NpCaP2 (R-3m, no. 166) by r²SCAN => average Bader volume of Ca 14.0 Å^3, average Bader volume of Np 20.4 Å^3, average Bader volume of P 30.9 Å^3
Zn3CuPd6 (P21/m, no. 11) by r²SCAN => principal component of the electric field gradient at the copper site 0.54 ×10²¹ V/m², Cu quadrupolar asymmetry parameter ηQ 0.50, size of the Cu NMR quadrupolar coupling CQ 2.88 MHz, maximum copper nuclear quadrupole resonance (NQR) frequency 1.50 MHz
MgCuP2O7 (P-1, no. 2) by r²SCAN => shear modulus 46.0 GPa, E-modulus 112 GPa, transverse contraction ratio 0.22, mass density 3.50 g/cm^3, bulk modulus B 48.1 GPa, universal anisotropy index (5G_V/GR + KV/KR − 6) 2.8
CsRbAgP (P21/m) by r²SCAN+rVV10 => mean atoms-in-molecules (AIM) charge on Cs 0.69 e, mean atoms-in-molecules (AIM) charge on Rb 0.73 e, mean atoms-in-molecules (AIM) charge on Ag -0.20 e, mean atoms-in-molecules (AIM) charge on P -1.23 e
CrZnSF5 (P1, no. 1) by r²SCAN+U => me* at 11° from [01−1] 7.1 mₑ, me* at 6° from [1−1−1] 26 mₑ, me* at 14° from [110] 28 mₑ
Ga2Ba (Imma, no. 74) by r²SCAN => volume-normalized absorption cross section of a small nanosphere in water (400–700 nm) 10 μm²/μm³, volume-normalized absorption cross section of a small nanosphere in water (700–1350 nm) 3.1 μm²/μm³
BiInNi2Hf2 (I-42d, no. 122) by r²SCAN shifted to the HSE06 gap => calculated absorption threshold measured from the band-gap energy 0.46 eV, photon energy at which the direct absorption coefficient reaches 10 μm⁻¹ 1.33 eV, α at 589 nm (direct transitions only) 48 per μm, limiting efficiency of a 0.5-micrometre-thick solar cell based on the direct absorption spectrum 5.7 %
Pd5CuAs (P4/mmm) by r²SCAN => bulk modulus B 166 GPa
Zn3CuLa4 (P4/mmm, no. 123) by r²SCAN (remark: metallic, and in good metals electrons carry most of the heat) => K/μ 2.06, longitudinal speed of sound 3.58 km/s, transverse speed of sound 1.94 km/s, average sound velocity 2.17 km/s, θD 218 K, κ_min 0.47 W m⁻¹ K⁻¹
Li2Fe2NpO6 (C2/m) by r²SCAN+U => energy above hull (E_hull) 188 meV per atom, mass density 6.15 g/cm^3
SnGaPt2 (P-6m2, no. 187) by r²SCAN => n(Pt 5d) per atom summed over filled states 9.0, occupied Pt 5d band center relative to the Fermi level -3.80 eV, n(Ga 4s) per atom summed over filled states 1.3, occupied Ga 4s band center relative to the Fermi level -6.55 eV, n(Ga 4p) per atom summed over filled states 2.0, occupied Ga 4p band center relative to the Fermi level -3.83 eV
Np3PbTl2O12 (C2/m, no. 12) by r²SCAN+U => n(O 2p) per atom summed over filled states 4.4, mean energy of the filled oxygen 2p states measured from the valence band edge -2.48 eV